DFT results

MgZn5SSe5 (space group Cm), Li replacing Zn (Li_Zn) (site 1 of 5), sublattice concentration 1/15 / PET-OMat-S+D3(BJ) (machine-learned potential) / substitution energy: -0.44 eV